LAK on r2SCAN geometries run on amorphous In-Ga-Zn oxide (In:Ga:Zn = 1:1:2), Zn atom (bonded to 4 O; 3.90 Å from the defect) at an O vacancy holding two H (charge +2; as one H on metal and a hydroxyl; the missing O was bonded to 1 In, 1 Ga and 2 Zn; nearest metals In at 2.0 Å, Zn at 2.2 Å, Zn at 2.4 Å, Ga at 2.6 Å and Zn at 3.5 Å) (remark: such values missed their lab check; a learned potential made the glass; includes a lasting rearrangement of the glass) finished: C_Q(⁶⁷Zn) = 11.2 MHz
HSE06-D3(BJ)//r2SCAN+rVV10 run on hydroxylated α-Al2O3(0001), with 15.3 bridging OH per nm², reaction O-H* + O-Mg(C5H5)* → (O)2Mg* + CpH (later ligand exchange; following O-H* + MgCp2 → O-Mg(C5H5)* + CpH; the grafted Mg is bonded to one O and two OH of the surface), 1.37 nm² cell (remark: r2SCAN+rVV10 missed its lab check on barriers) finished: Ea = 0.88 eV, ΔE‡_rev (adsorbed products) = 0.14 eV, max(Ej − Ei) over all states i and later states j of the reaction path, including the desorbed state = 1.65 eV
LAK + Landauer transport run on N in an interstitial site of the Σ3 (112)[1-10] symmetric tilt boundary of CsCl-type NiAl, 2.49 at/nm² of solute (remark: the same calculation in r2SCAN missed its lab check on pure metals' clean boundaries) finished: change in specific resistance relative to the clean grain boundary = 0.401 fΩ m², AR = 0.707 fΩ m², mean electron reflection probability = 42.5 %, ballistic Landauer conductance per unit area = 0.6011 ×10¹⁵ S/m²
transition-state theory on optB88-vdW//r2SCAN+rVV10 run on a-Ta₂O₅ (4.7 OH/nm²), MoO2Cl2 adsorbed on a full inhibitor layer of ethanol (bound by EtOH + OH* → C2H5O* + H2O; 4.7 per nm²), 1.27 nm² surface unit cell, gas-phase pressure of 10 Pa (remark: not checked against measurements; one patch of a glass that a learned potential made; the slab has a lower form; with estimated vibrations) finished: log10 of the equilibrium site occupancy (fraction of sites) by the intact molecule at 400 °C, neglecting reactions = -8.0
r2SCAN run on wurtzite-type GaN with yttrium substituted on 16.7% of the cation sites, (0001) growth plane, -3% biaxial strain, disorder represented by a single quasi-random Ga₄₀Y₈N₄₈ supercell (remark: not checked against measurements) finished: vL along c at constant D = 7.50 km s⁻¹
DD-PBE0 on HSE06 geometries run on 3C-SiC (space group F-43m), Cl on C's site, 3C polytype, charge +2, spin 1/2, about Td symmetry, nucleus: Cl with 4 Si at 2.30 to 2.31 Å, part of the defect, 2.3 Å from the atom with the most spin (remark: the cell is far too small for this state) finished: ³⁵Cl nuclear quadrupole coupling constant e²qQ/h = 0.00 MHz, net unpaired spin inside the atomic Voronoi polyhedron = 0.011 electrons
HSE06 run on AlSb (space group F-43m), interstitial Ni (remark: a lower state may be missing; spin-orbit coupling matters here, and is left out; less sure for a partly filled d or f shell; this method missed its lab check) finished: (0/+) level relative to the valence band maximum = 0.50 eV, (0/+) level's depth below the conduction band minimum = 1.26 eV
PBE0-D3(BJ)//ωB97X-D3(BJ) run on capture of a free electron by vapor-phase Se(CF₃)₂ with dissociation to Se(CF₃)⁻ + CF₃ (remark: not checked against measurements) finished: thermochemical threshold Eth(0 K) = -0.26 eV
one-shot HSE06 on r2SCAN+rVV10 orbitals and geometries run on a free-standing (010) film of 8 cation layers cut from monoclinic (P21/c) HfO2, bare (remark: not checked against measurements) finished: γ_surf (mean of both faces) = 1.46 J m-2, relative energy ΔE referenced to monoclinic P21/c bulk = 299.3 meV per cation
HSE06 run on adatom of H on free-standing monolayer WSe2 (2H) under 2% biaxial tension (remark: a charge is only barely stable) finished: preferred charge state when the Fermi level lies at the middle of the band gap = 1 e, most positive thermodynamically stable charge = 1 e, minimum stable charge state = -1 e
PBEsol ΔSCF on r2SCAN+rVV10 geometries run on bare Si₀.₅Ge₀.₅(100) in the p(2×2) buckled-dimer reconstruction, surface Si atom (bonded to 3 Ge, and to C of the adsorbate; 0.4 Å below the adsorbate-free surface's top heavy atom) beside reacted AlMe3 (split into C2H6Al (on Ge and Si) and CH3 (on Si)), at a coverage of 0.82/nm² (remark: its lab check passed, but had no case like this; one random arrangement of the alloy; other products may be lower) finished: Si 2p3/2 core ionization energy (relative to the vacuum level of the surface with no adsorbate, calibrated using one experimental peak) = 104.41 eV, Si 2p3/2 chemical shift referenced to the substrate's own Si 2p3/2 line = 0.12 eV
ωB97M-V/SMD//B3LYP-D4 run on second transition state in the aqueous cleavage of the Si-O bond of Si(OSiH3)2(CH3)-OSiH3 (a cluster model of a low-k organosilicate) by F⁻ with NH4⁺, 3 further explicit waters, etchant at 1 mol/L, its parts already together, associative path; at this point: Si-O breaks finished: WBI of the Si–O bond to the leaving group = 0.16, central Si atomic charge (IAO) = 1.84 e, IAO charge on the leaving O = -1.02 e
HSE06 on r2SCAN geometries run on amorphous oxide of In and Zn in the atomic ratio 2:1, In atom (bonded to 6 O at 2.14 to 2.47 Å), defect-free, melt-quenched sample 2 (remark: such values missed their lab check, which had only other elements; a learned potential made the glass) finished: ¹¹⁵In C_Q = 195 MHz
r2SCAN run on ZnInGaO4 (space group R3m), Re on Zn's site finished: nearest-neighbour Re–O distance, charge state +5 = 1.76 Å, Re off-site displacement, q = +5 = 0.04 Å, nearest-neighbour Re–O distance, charge state +4 = 1.77 Å, Re off-site displacement, q = +4 = 0.08 Å, nearest-neighbour Re–O distance, charge state +3 = 1.86 Å, Re off-site displacement, q = +3 = 0.12 Å
r2SCAN+rVV10 run on sphalerite-structure AlN:(Mg,Ta) with 16.7 at.% Mg and 8.33 at.% Ta relative to all cations, fully relaxed, single Al₃₆Mg₈Ta₄N₄₈ SQS (remark: not checked against measurements) finished: a lattice parameter = 4.459 Å
PBEsol ΔSCF on r2SCAN+rVV10 geometries run on bare rutile SnO2(110), surface O atom (bonded to 3 Sn; 1.3 Å below the surface's top heavy atom; one of 12 alike) (remark: its lab check passed, but had no case like this) finished: O 1s BE (vs. E_vac, one-point calibration to experiment) = 537.32 eV, O 1s chemical shift referenced to the substrate's own O 1s line = 0.50 eV